DFT results

monoclinic Cd₂Pt₄Y₃Ca [C2] was studied in PBEsol, where its calculated band gap E_g equals 0.00 eV. Within r2SCAN+SOC, monoclinic Sn₆Se₂Te₃S [C2] (remark: doubtful: the cells may differ in a second way, such as a distortion that only some of them made, so their differences needn't come from the stated change) is found to have a cell volume per atom of 30.2 Å³ per atom. Within LDA, inverse Heusler SnRuMn₂ [F-43m] (remark: doubtful) is found to have a formation energy of 0.11 eV per atom. triclinic VKOBr₃Cl [P1] (+1.5% isotropic strain within the (001) plane) was studied in PBEsol, where its cell volume per atom equals 26.0 Å³ per atom. cubic AuNaTe [F-43m] was studied in PET-MAD-S 1.6 (machine-learned potential), where its B_0 equals 41 GPa. MnIn [P6/mmm] was studied in r2SCAN (remark: without LO-TO splitting), where its highest phonon wavenumber at q = 0 (without LO–TO splitting) equals 250 cm⁻¹. Within r2SCAN, orthorhombic InCuRhMg [Pmmm] is found to have a calculated band gap E_g of 0.00 eV. rhombohedral SbP₃ [R3] was studied in r2SCAN, where its highest zone-center phonon frequency of the computed cell equals 408.7 cm⁻¹. Within r2SCAN, Zr2TiSn [P4/mmm] is found to have an a-axis lattice constant of 4.324 Å, a length of lattice vector c of 4.458 Å, a theoretical density of 6.953 g/cm3 and an average nearest-neighbor distance of 3.058 Å. NbNi3 [Pm-3n] was studied in r2SCAN, where its density of states within about 0.2 eV of the Fermi energy equals 0.899 states/eV per atom. orthorhombic NiNb₂Si₂ [Immm] was studied in SCAN, where its density of states within about 0.2 eV of the Fermi energy equals 0.262 states/eV per atom. Within r2SCAN, rhombohedral MgCaPH [R-3m] (-1% isotropic strain within the (11-20) plane) is found to have a ΔE vs. the undeformed cell of 1.306 meV per atom and a mean in-plane stress σ_∥ (positive = tensile) of -1.147 GPa. Within PBEsol, cubic ZnMgSi [F-43m] (same cell size and shape as MgZnGa) (remark: without LO-TO splitting) is found to have a highest phonon wavenumber at q = 0 (without LO–TO splitting) of 227 cm⁻¹. Within PBEsol, monoclinic Hg₂Cd₄Se₂TeS₃ [C2] (P = 2 GPa) (remark: without LO-TO splitting) is found to have a highest phonon wavenumber at q = 0 (without LO–TO splitting) of 286 cm⁻¹. hexagonal vanadium monoselenide [P6₃/mmc] (uniaxial [0001] strain of -2%) was studied in r2SCAN (remark: not the ground state), where its ⟨ε_⊥⟩ equals 0.514 %. Within PBEsol, tetragonal GaMn₂AgTe₄ [I-42m] (remark: not the ground state) is found to have a lowest optical phonon frequency at Γ (imaginary shown as negative) of 35.89 cm⁻¹. InCuTe2 [P-421m] (on the lattice of ScCuTe2) was studied in SevenNet-l3i5 (machine-learned potential), where its highest zone-center phonon frequency of the computed cell equals 176.6 cm⁻¹. hexagonal GaPtHf [P6₃/mmc] was studied in optB88-vdW, where its B_0 equals 160 GPa. In the lab, CuAlS2 (chalcopyrite, I-42d) shows a band gap of 3.49 eV (direct). CuAlS2 [P63/mmc] was studied in r2SCAN+D3(BJ)-ATM, where its calculated band gap E_g equals 1.71 eV. Within Stillinger-Weber (force field), monoclinic ordered Cd₀.₅Hg₀.₂₅Zn₀.₂₅Se [Cm] (+1.6% isotropic strain within the (001) plane) (remark: without LO-TO splitting) is found to have a highest phonon wavenumber at q = 0 (without LO–TO splitting) of 297 cm⁻¹. orthorhombic indium(I) chloride [Cmcm] (-0.75% isotropic strain within the (001) plane) was studied in PBEsol, where its ΔE vs. the undeformed cell equals 0.195 meV per atom and its mean in-plane stress σ_∥ (positive = tensile) equals -0.154 GPa. Within r2SCAN+D3(BJ), rhombohedral Al₄HgAs₄S [R3m] is found to have a hole conductivity effective mass (directional harmonic mean) of 0.272 m0. Within r2SCAN+SOC, orthorhombic Ag₃Ru₃Mo₂ [Amm2] is found to have a formation energy of 0.41 eV per atom. tetragonal Sn₂Rh [I4/mcm] (+2% isotropic strain within the (001) plane) was studied in TM, where its density of states within about 0.2 eV of the Fermi energy equals 0.381 states/eV per atom and its mean in-plane stress σ_∥ (positive = tensile) equals 5.023 GPa.